Computed values

rev-vdW-DF2 run on a single Cl adatom on bare TiN(100) (remark: the same calculation in r2SCAN+rVV10 missed its lab check on barriers; the program warned about an electronic state) finished: hopping diffusion barrier in the easiest direction = 0.309 eV
r²SCAN+rVV10 on rescaled rev-vdW-DF2 geometries run on Mo in place of one Sc atom 2.6 Å below the Sc-terminated ScSi(010) surface, axes c < a < b (remark: the same calculation in rev-vdW-DF2 missed its lab check on pure metals; run without spin, though it may be magnetic) finished: substitution energy (Mo taken from solid Mo, Sc returned to solid Sc) = 1.84 eV
PBE0-D3(BJ) run on gas-phase reaction MnCp(C2H4)(CO)2 → MnCp(C2H4)(CO) + CO (remark: this method missed its lab check) finished: bond dissociation enthalpy at 298 K = 143.7 kJ/mol, reaction entropy at 298 K and 1 bar = 181 J/(mol K)
r²SCAN run on excess Ir atom dissolved in fluorosilicate glass (SiOF) at 7% F, charge +2, mean over cells' lowest sites (remark: the glass is a bond-switching model) finished: Bader charge of Ir = 1.10 e, net spin moment = 1 μB
B2GP-PLYP-D3(BJ)//ωB97X-D3(BJ) run on gas-phase dissociation MePO3H2 → CH2P(O)(OH)2 + H, parent molecule: methylphosphonic acid (remark: not checked against measurements) finished: bond dissociation energy at 0 K = 4.33 eV
PBEsol on HSE06 geometries run on alpha-gallium nitride, F(i)–F(i), charge -1, spin 1/2, about Cs symmetry, nucleus: Ga with 4 N at 1.96 to 1.97 Å, 2.46 Å from the atom with the most spin (remark: the isotropic part lacks core polarization) finished: isotropic ⁶⁹Ga hyperfine coupling a = -49.8 MHz, axial ⁶⁹Ga hyperfine coupling b (A∥ = a + 2b) = 2.88 MHz
CCSD(T)//ωB97X-D3(BJ) run on reaction of WF6 with CH3OH to form W(CH3O)F5 and HF in the gas phase (remark: the same calculation in ωB97M-V missed its lab check on activation energies; its basis overbinds saddles with such heavy atoms, so the barrier is probably too low) finished: activation enthalpy at 298 K (from separated reactants, singlet path) = 48.2 kJ/mol
harmonic transition-state theory on r²SCAN+rVV10//rev-vdW-DF2 run on decomposition of adsorbed SiH3N(CH3)2 to adsorbed N(CH3)2 and adsorbed SiH3 on Co/Si-terminated CoSi(100) (remark: the same calculation in rev-vdW-DF2 missed its lab check on barriers; it probably has a faster way to split; the slab's lower magnetic state isn't used) finished: log10 of the forward rate constant in s⁻¹ (200 °C) = 1.3, log10 of the forward rate constant in s⁻¹ (300 °C) = 3.3, log10 of the forward rate constant in s⁻¹ (400 °C) = 4.7, log10 of the backward rate constant in s⁻¹ (300 °C, per site at unit coverages) = 2.6, log10 of the reaction probability per collision from the gas (300 °C) = 0.0
RPBE//rev-vdW-DF2 run on surface reaction SiH2Cl_ads → SiH2_ads + Cl_ads on single-crystal Mo(111) (remark: not checked against measurements) finished: reaction energy (each species adsorbed separately) = -0.66 eV
rev-vdW-DF2//r²SCAN+rVV10 run on clean W(110) surface, reaction PhPO3H2 → C6H6O3P* + H* (by C-H scission; PhPO3H2 = phenylphosphonic acid), 1.13 nm² cell (remark: not checked against measurements) finished: reaction energy (from the separated reactants to the adsorbed products) = -3.93 eV
LAK on r²SCAN geometries run on amorphous Ga2O3 (a-Ga2O3), Ga atom (neighbours O at 1.84, 1.89, 1.90 and 1.90 Å; nearest metal Ga at 3.18 Å; 4.49 Å from the defect) at an O vacancy (charge +1; the missing O was bonded to 4 Ga; nearest metals Ga at 1.8 Å, Ga at 2.2 Å, Ga at 2.2 Å, Ga at 2.3 Å and Ga at 3.4 Å) (remark: not checked against measurements; a learned potential made the glass; the isotropic part lacks core polarization; this form is never the stable one in HSE06) finished: isotropic ⁶⁹Ga hyperfine coupling = 32.2 MHz, principal ⁶⁹Ga hyperfine value (smallest in size) = 30.5 MHz, principal ⁶⁹Ga hyperfine value (middle in size) = 31.0 MHz, principal ⁶⁹Ga hyperfine value (largest in size) = 35.2 MHz
PBEsol on r²SCAN+rVV10 geometries run on R3c-LiNb0.750Ta0.250O3, 180° wall on (11-20), the Y wall, one random arrangement of 220 sites (remark: not checked against measurements) finished: wall energy = 123 mJ/m², mean barrier for the wall to move one step, held flat = 28 mJ/m²
HSE06 run on MgO (Fm-3m), interstitial Na, in the lowest form on its migration path (remark: a rival form or path lies close; not checked against measurements) finished: isotropic principal value of the elastic dipole (positive if it expands the crystal) (charge +1, Fermi level at the valence band top) = 21.1 eV
HSE06 on r²SCAN+rVV10 geometries run on 5-layer stack of WS2 in AbA BcB CbC BaB AcA stacking, sites lettered from the bottom, anions in capitals (remark: not checked against measurements) finished: mean electrostatic potential at layer 2's atoms minus layer 1's (from the bottom) = -42.0 mV, mean electrostatic potential at layer 3's atoms minus layer 2's (from the bottom) = -0.2 mV, mean electrostatic potential at layer 4's atoms minus layer 3's (from the bottom) = -49.3 mV, mean electrostatic potential at layer 5's atoms minus layer 4's (from the bottom) = -54.8 mV
harmonic transition-state theory on r²SCAN+rVV10//rev-vdW-DF2 run on splitting of surface-bound CH3CHCH2 into surface-bound CH3CHCH and one hydrogen adatom on the molybdenum/silicon-terminated (110) face of tetragonal MoSi2 (remark: the same calculation in rev-vdW-DF2 missed its lab check on barriers) finished: log10 of the forward rate constant in s⁻¹ (200 °C) = 7.4, log10 of the forward rate constant in s⁻¹ (300 °C) = 8.4, log10 of the forward rate constant in s⁻¹ (400 °C) = 9.2, log10 of the backward rate constant in s⁻¹ (300 °C, per site at unit coverages) = 9.8, log10 of the reaction probability per collision from the gas (300 °C) = 0.0
r²SCAN+rVV10 run on disordered RuO2/Ru(0001) with 3.8 OH nm⁻², a stand-in for ruthenium's native oxide, reaction O-H* + Ru(tmm)(CO)3 → O-Ru(CO)3(tmm·H)* (Ru(tmm)(CO)3 = tricarbonyl(trimethylenemethane)ruthenium) at a full inhibitor layer of aniline (bound by aniline + OH* → C6H6N* + H2O; 3.8 per nm²), less one molecule per cell,, 1.57 nm² cell (remark: not checked against measurements; one patch of a glass that a learned potential made) finished: transition-state energy (relative to the separated reactants) = 0.52 eV, activation barrier (from the adsorbed state) = 1.44 eV, shift of the transition-state energy by the inhibitor (inhibited less uninhibited surface, each at its best site) = 0.61 eV
HSE06 on r²SCAN geometries run on amorphous InGaZnO4 with a low mass density of 4.75 g cm⁻³, O atom (bonded to 2 In, 1 Ga and 1 Zn; 3.37 Å from the defect) at an O vacancy holding one H (charge +1; as H on metal; the missing O was bonded to 2 In and 1 Ga; nearest metals Ga at 1.9 Å, In at 2.4 Å, In at 2.9 Å, Zn at 3.3 Å and Zn at 4.0 Å) (remark: such values missed their lab check; a learned potential made the glass; the sign means little, as η is near 1) finished: quadrupole coupling C_Q of ¹⁷O = 0.84 MHz
r²SCAN run on Si dangling bond (backed by two Si and one O) with added F near the interface of HfO2/nitrided SiO2 on Si(001), 0.4 Å into the Si from interface 1, the upper (001) face of Si against SiO2 (remark: one site in one model; the site was built around H, so may be tight; a lower structure may be missing; not checked against measurements) finished: passivation reaction energy (negative if exothermic) exchanging atoms with F2 molecules (Fermi level at mid-gap of Si) = -5.40 eV, passivation reaction energy (negative if exothermic) from HF, releasing 1/2 H2 (Fermi level at mid-gap of Si) = -2.58 eV
ωB97M-V/SMD//B3LYP-D4 run on the second intermediate in the aqueous cleavage of the Si-N bond of SiF2-NH in the ring SiF2NH(SiH2NH)2 (a cluster model of silicon nitride) by HF, 3 further explicit waters, etchant at 1 mol/L, associative path; at this point: adduct finished: Si-N Wiberg bond order (bond to the leaving group) = 0.45, intrinsic atomic orbital charge on the central Si = 1.94 e, intrinsic atomic orbital charge on the leaving N = -0.96 e
ωB97M-V//ωB97X-D3(BJ) run on removal of one neutral iodine atom from gaseous RuI(CO)⁻ to leave Ru(CO)⁻ (remark: not checked against measurements; includes a large, rough spin-orbit shift) finished: dissociation energy at 0 K = 4.05 eV
PBE0-D3(BJ)/SMD//B3LYP-D4 run on Si–O bond cleavage in Si(OH)F2-OSiH3 (SiO2 cluster model) by HF2⁻ and NH4⁺ in aqueous solution, 3 further explicit waters, etchant at 1 mol/L, its parts already together, an alternative to the lowest path found, associative path (remark: this method missed its lab check) finished: Gibbs energy barrier at 25 °C (largest rise from the reactants or any minimum reached first) = 47.5 kJ/mol
a collision-limit estimate on r²SCAN-D4//PBE0-D3(BJ) with Lindemann falloff run on gas-phase reaction Zn(C2H5)Cl → Zn(C2H5) + Cl (remark: not checked against measurements) finished: log10 of an upper bound on the rate constant in s⁻¹ (300 °C, in 100 Pa of N2) = -24.0
scalar-relativistic LDA run on an isolated pair of neutral Sc and Ta atoms, lowest electronic state found, spin-unrestricted (remark: unlike r2SCAN's) finished: net number of unpaired spins (1.3 Å apart) = 2, net number of unpaired spins (1.4 Å apart) = 2, net number of unpaired spins (1.5 Å apart) = 2, net number of unpaired spins (1.6 Å apart) = 2
r²SCAN run on amorphous In-Ga-Zn oxide (In:Ga:Zn = 3:1:2), O atom (neighbours Zn at 1.99 Å (which has 4 O), In at 2.12 Å (4 O), In at 2.13 Å (6 O), In at 2.45 Å (6 O); 3.62 Å from the defect) at an O vacancy holding one H (charge 0; as H on metal; the missing O was bonded to 3 In and 1 Ga; nearest metals In at 2.0 Å, Ga at 2.1 Å, In at 2.2 Å, In at 2.3 Å and Zn at 3.2 Å) (remark: not checked against measurements; a learned potential made the glass; it may ionize in a larger cell; this form is never the stable one in HSE06) finished: isotropic ¹⁷O hyperfine coupling = -61.8 MHz, principal ¹⁷O hyperfine value (smallest in size) = -45.6 MHz, principal ¹⁷O hyperfine value (middle in size) = -45.8 MHz, principal ¹⁷O hyperfine value (largest in size) = -94.1 MHz